Q: What does r²SCAN give for tetragonal Zr3TiO8 (space group I-42m, #121)?
A: The net magnetic moment is 0.00 μB per atom.

Q: What does r²SCAN give for tetragonal Ta3B2 (space group P4/mbm, #127)?
A: The net magnetic moment is 0.00 μB per atom.

Q: What does r²SCAN give for tetragonal Zr4Fe4Ge7 (space group I4/mmm, #139)?
A: The net magnetic moment is 0.00 μB per atom.

Task: estimate the r²SCAN result for TiFeGe (space group P-62m).
Answer: net magnetic moment 0.00 μB per atom